DFT results

## tetragonal PbZrBa2O6 in I4/m, No. 87
PBEsol results
lattice constant a: 5.943 Å
lattice constant c: 8.500 Å
density: 7.401 g/cm³
mean distance to the nearest neighbour: 2.229 Å
shortest distance from O to its first shell of neighbours: 2.079 Å
longest distance from O to its first shell of neighbours: 2.171 Å